DFT results

r²SCAN+rVV10 predicts that the reaction O-Al(OMe)2* + H2O → O-Al(OH)(OMe)* + MeOH (co-reactant's ligand exchange; following O-H* + Al(OMe)3 → O-Al(OMe)2* + MeOH; the grafted Al is bonded to one O and one OH of the surface) on α-cristobalite SiO2(101) slab with 4.9 single Si–OH groups per square nanometer of surface (cell area 1.63 nm²) has a lower bound on the imaginary frequency of the transition state of 666 1/cm.